Task: estimate the DD-RSH-CAM result for the point defect N_Se in ordered Mg₀.₂₅Zn₀.₇₅Se (space group #215) (ordered alloy) (remark: a lower state may be missing; this method missed its lab check).
Answer: E(-1/0) - E_VBM 0.64 eV and E_CBM - E(-1/0) 2.73 eV

Task: estimate the rev-vdW-DF2 result for tin cluster (n = 2) on a monolayer MoSe₂ support (lowest-energy geometry found, no chemical reaction with the support) (remark: the same calculation in r2SCAN+rVV10 missed its lab check; the program warned about an electronic state).
Answer: average energy per atom needed to remove all atoms of the cluster from the surface to vacuum as free atoms 1.98 eV

Q: What does rev-vdW-DF2 give for the reaction Ru(Me-amd)2(CO)2(g) + Al(CH3CH(CH2)CH3)3(g) → RuAl(s) + 3 CH3C(CH2)CH3(g) + 4/3 CH3CCH(g) + 4 HCN(g) + 2 CO(g) + 35/6 H2(g) (Me-amd: N,N'-dimethylacetamidinate) (remark: this method missed its lab check, putting depositions too far uphill)?
A: The electronic energy of reaction is 12.46 eV, the ΔG_rxn (200 °C, each gas at 1 bar) is 0.83 eV, the ΔG_rxn (300 °C, each gas at 1 bar) is -1.19 eV and the ΔG_rxn (400 °C, each gas at 1 bar) is -3.22 eV.

Q: What does r2SCAN+rVV10 give for the reaction N-SiH(NMe2)2* + NH2 → N-SiH(NMe2)(NMeCH2)* + NH3 (hydrogen abstraction by a radical; following N-H* + SiH(NMe2)3 → N-SiH(NMe2)2* + HNMe2; the grafted Si is bonded to one NH of the surface) on β-Si₃N₄(0001) surface with 6.0 NH₂/nm² and 6.0 NH/nm² (simulation cell of area 1.50 nm²) (remark: charges from the smooth valence density)?
A: The QTAIM charge on the reacting C atom at the transition state is 0.33 e, the QTAIM charge on the reacting H atom at the transition state is 0.16 e and the QTAIM charge on the reacting N atom at the transition state is -0.97 e.

Task: estimate the r²SCAN result for an additional Br atom in a-TiSi (one simulation cell, preferred (lowest-energy) site, with Ti at 2.49, 2.51, 2.55, 2.60, 2.68 Å) (remark: a most stable site has a host atom moved to another place, and a lower one may have been missed; a learned potential made the glass).
Answer: Bader effective charge of Br -0.84 e, approximate partial volume of Br 21.7 Å^3 and largest displacement of any host atom (here Si) 1.98 Å

Q: What does harmonic transition-state theory on rev-vdW-DF2 give for the elementary step *H₂O₂ → 2 *OH on Mo(110) in the presence of 2.9 preadsorbed (CH₃)₃CN species per nm² (A = 1.75 nm²) (remark: this method missed its lab check on clean surfaces' barriers; no saddle, as the path falls straight to the products; may be too fast, as any rise to the separated fragments isn't counted; a reactant or product has no intact minimum)?
A: The log10(k_rev/s⁻¹) at 300 °C, per site at unit coverages is -33.0.

Task: estimate the r²SCAN result for Ge on Ga's site next to Zn on Ga's site in wurtzite GaN (space group P63mc) (charge 0).
Answer: QTAIM charge of a single N atom 1.1 Å away from the defect centre -1.60 e, average Bader charge of 2 N atoms 2.5 Å from the defect center -1.61 e, average Bader charge of 2 N atoms 2.6 Å from the defect center -1.60 e, QTAIM charge of a single Ga atom 2.7 Å away from the defect centre 1.61 e, average Bader charge of 2 Ga atoms 2.8 Å from the defect center 1.62 e and QTAIM charge of a single N atom 3.3 Å away from the defect centre -1.61 e

Task: estimate the PBEsol on HSE06 geometries result for Mg on Zr's site next to Ta on Zr's site in monoclinic ZrO2 (space group P21/c) (charge 0, spin 1/2, about C1 symmetry, nucleus: Mg with 6 O at 2.08 to 2.24 Å, part of the defect, 2.18 Å from the atom with the most spin) (remark: this charge is never the stable one; the isotropic part lacks core polarization).
Answer: isotropic part of the ²⁵Mg hyperfine tensor 2.10 MHz and axial component b of the ²⁵Mg hyperfine tensor (A∥ = A_iso + 2b) -0.19 MHz

Q: What does HSE06 on r2SCAN geometries give for a Ga atom (bonded to 4 O; to 5 O without the defect; 2.42 Å from the defect) at an O vacancy (charge +2; the missing O was bonded to 4 Ga; nearest metals Ga at 2.1 Å, Ga at 2.3 Å, Ga at 2.4 Å, Ga at 2.7 Å and Ga at 3.1 Å) in amorphous In-Ga-O with In:Ga = 1:5 (remark: such values missed their lab check; a learned potential made the glass; includes a lasting rearrangement of the glass)?
A: The ⁷¹Ga QCC (C_Q) is -9.9 MHz.

Q: What does r2SCAN+rVV10 + harmonic transition-state theory on rescaled r2SCAN geometries and vibrations give for diffusion of interstitial N in platinum dialuminide (space group #225) (P_NH₃ = P_H₂ = 1 bar, hypothetical dilute solution with compound formation suppressed) (remark: not checked against measurements; the lowest interstitial has a host atom off its site, which may take a high barrier to reach; in the undisturbed crystal it would dissolve less, bind to vacancies much more strongly and perhaps move faster)?
A: The log10 permeability in atoms/(m·s) at 100 °C is -7.2 and the log10 permeability in atoms/(m·s) at 400 °C is 6.8.

Task: estimate the r²SCAN result for an In atom (neighbours O at 2.07, 2.12 and 2.17 Å; H at 1.73 Å; nearest metal Zn at 3.23 Å; 1.73 Å from the defect) at an O vacancy holding one H (charge -1; as H on metal; the missing O was bonded to 3 In and 1 Zn; nearest metals Zn at 1.8 Å, In at 1.9 Å, Zn at 2.0 Å, In at 2.8 Å and In at 3.7 Å) in amorphous In-Zn-O with In:Zn = 1:3 (remark: not checked against measurements; a learned potential made the glass; it may ionize in a larger cell; metals trap two of the electrons, and in HSE06 such forms are almost never as stable as charge +1; includes a lasting rearrangement of the glass; without the cell's charged background, about 0.2 eV higher per unit of positive charge; with the core hole its sign may differ).
Answer: In 1s XPS binding energy shift (initial-state approximation) referenced to the mean of all In sites in the defect-free film -0.17 eV and initial-state contribution to the In 1s binding energy shift, referenced to the same atom with no defect present -0.15 eV

Q: What does ωB97M-V//ωB97X-D3(BJ) give for the gas-phase dissociative electron attachment e⁻ + Ir(iPr-amd)(C2H4) → Ir(C2H4)⁻ + iPr-amd (iPr-amd: N,N'-diisopropylacetamidinato) (remark: not checked against measurements; a ground state's spin is unsure; spin-contaminated)?
A: The thermochemical onset at 0 K is 3.25 eV.

Q: What does PBE0-D3(BJ)/SMD//B3LYP-D4 give for the aqueous cleavage of the Si-O bond of Si(C(CH3)3)(OH)2-OSiH3 (a cluster model of a low-k film or a silane's monolayer) by water (helped by H3PO4) (with 3 extra explicit water molecules and 1 M etchant, via an associative route) (remark: this method missed its lab check)?
A: The ΔG of the reactant complex vs. separated reactants (25 °C) is 4.5 kJ mol⁻¹, the Gibbs energy of the addition intermediate at 25 °C measured from the isolated reactants is 118.4 kJ mol⁻¹ and the Gibbs free energy of the product complex relative to the separated reactants at 25 °C is 27.5 kJ mol⁻¹.

Task: estimate the r2SCAN on r2SCAN+rVV10 geometries result for the reaction P-O + CH3OH → P-OCH3 + H-O of one molecule with one P-O bond in BPSG (Si₂₈B₆P₄O₇₅ model, Si:B:P = 14:3:2) (attack on the P of one PO4 unit, at a 1.57 Å bond selected for a low-lying product, leaving O shared by 1 P and 1 Si at an angle of 151°) (remark: not checked against measurements; the glass is a bond-switching model).
Answer: insertion energy of the intact molecule from the gas phase to a site beside the bond in the empty glass -0.28 eV

Task: estimate the r²SCAN result for the point defect Bi_Rh in metallic rhodium (space group #225).
Answer: net Bader charge of bismuth 0.67 e, atomic magnetic moment of bismuth 0 μ_B, V_rel 8.9 Å^3 and minimum Bi-Rh distance 2.76 Å

Q: What does LAK on r2SCAN geometries give for a Zn atom (neighbours O at 1.94, 1.97, 2.08 and 2.22 Å; H at 1.75 Å; nearest metal Zn at 2.81 Å; 1.75 Å from the defect) at interstitial H (charge -1; as H on metal; nearest metals Zn at 1.8 Å, In at 2.0 Å, In at 2.1 Å, Zn at 2.9 Å and Zn at 2.9 Å) in amorphous In-Zn-O with In:Zn = 1:2 (remark: such values missed their lab check; a learned potential made the glass; usually not the lowest form at this charge; includes a lasting rearrangement of the glass; the sign means little, as η is near 1)?
A: The electric quadrupole interaction constant C_Q(⁶⁷Zn) is -14.1 MHz and the electric-field-gradient (EFG) asymmetry η is 0.91.

Q: What does PBE0-D3(BJ) on r2SCAN+rVV10 geometries give for the reaction Si-N + HBr → Si-Br + H-N of one molecule with one Si-N bond in amorphous Si4O5N2 (at one 1.75 Å bond picked for a low transition state, with the attacked Si bonded to 2 O and 2 N, and the leaving N to 3 Si at angles of 115° and 129° to the bond) (remark: barely checked against measurements; a learned potential made the glass; probably about 0.2 eV too low, to judge by coupled cluster on molecules; the attacked bond doesn't fully break)?
A: The relative TS energy ΔETS (w.r.t. the gas-phase reactant and guest-free glass) is -0.05 eV and the activation energy relative to the molecule's lowest-energy state next to the bond is 0.40 eV.

Task: estimate the r²SCAN result for substitutional As_Si near the interface of Si₄O₅N₂ with an Si(001) substrate (z = 1.6 Å into a-Si₄O₅N₂ (z = 0 at interface 2), bonding neighbors: 1 N, 3 O) (remark: one site in one model; shallow levels aren't counted; includes a wider rearrangement of the stack).
Answer: equilibrium charge state at EF = E_VBM of Si 1 e and q(EF = EC), Si 0.00 e

Task: estimate the r²SCAN result for the (P_Se + Mo_W) complex in 2H-tungsten diselenide (2H polytype, experimental lattice constants, charge state -1).
Answer: QTAIM charge of a single W atom 4.2 Å away from the defect centre 1.07 e

Q: What does r²SCAN give for (100) cleavage with Te replacing Cu atoms at the fracture plane in copper (space group #225) (3.92 Te atoms/nm² (1 per 4 primitive in-plane cells), charge-neutral supercell, cleavage plane between atomic layers 1.79 Å apart, Te in the crystal prior to cleavage)?
A: The net Bader charge of tellurium is -0.10 e, the minimum Te-Cu distance is 2.527 Å and the out-of-plane expansion at the sheet is 0.42 Å.

Q: What does PBEsol on r2SCAN geometries give for Co on Ir's site in IrSi (space group Pnma) (rich limits set by the pure elements or spontaneous vacancies, ignoring other compounds) (remark: not checked against measurements)?
A: The heat of solution of bulk cobalt at the Ir-rich limit is 0.32 eV and the heat of solution of bulk cobalt at the Si-rich limit is -1.13 eV.

Q: What does TASK on r2SCAN+rVV10 geometries give for 2H-phase MoS₂ (P63/mmc) with 12.5% substitution of Zr for Mo (dopant density 2.3×10²¹ cm⁻³) (neutral dopants periodically arranged in the layered bulk, cell fixed to the undoped r2SCAN+rVV10 one, spin-orbit interaction omitted) (remark: not checked against measurements)?
A: The root-mean-square matrix element for hole scattering by dopants, multiplied by the cell volume, at wavevector transfer 1.14 Å⁻¹ and 0.90 eV from the band edge is 91 eV Å³.

Task: estimate the HSE result for C replacing O, plus added H, near the interface of an amorphous Al₂O₃ layer on amorphous InGaZn₄O₇ (depth in a-InGaZn₄O₇ = 6.6 Å, relative to interface 1) (remark: one site in one model; the passivant doesn't stay bonded at the defect; its depth differs with its charge).
Answer: total spin magnetisation in charge state +7 0.00 μ_B

Q: What does transition-state theory with Eckart tunneling on r2SCAN-D4//ωB97X-D3(BJ) give for the gas-phase protolysis Ti(N(CH3)2)3Cp + HI → Ti(N(CH3)2)2CpI + HN(CH3)2 (remark: the same calculation in ωB97M-V missed its lab check on rates; in ωB97M-V at 300 °C it's limited by collisions, so only an upper bound; overstated, as the saddle lies below the reactants)?
A: The log₁₀[k∞(100 °C)/(cm³ molec⁻¹ s⁻¹)] is -9.6, the log₁₀[k∞(200 °C)/(cm³ molec⁻¹ s⁻¹)] is -9.6, the log₁₀[k∞(300 °C)/(cm³ molec⁻¹ s⁻¹)] is -9.5 and the log₁₀[k∞(400 °C)/(cm³ molec⁻¹ s⁻¹)] is -9.6.